DFT results

thermal ALD process for NbSi₂ with NbCl₅ as the first precursor and SiH₄ as the second reactant on Si-terminated NbSi₂(10-12), doses: 10 Pa for 2 s then 100 Pa for 10 s, with 5 s purges by a mean-field microkinetic model on RPBE//rev-vdW-DF2 (worse than guessing on published processes) (remark: this model missed its lab check; some by-products' volatility is assumed; saturation is unsure, as dense layers rebuild the surface; self-limited growth; the amount may depend on the film's assumed reach) → net areal density of Nb atoms added per cycle at 400 °C 7.2 atoms/nm², net areal density of Si atoms added per cycle at 400 °C 14 atoms/nm²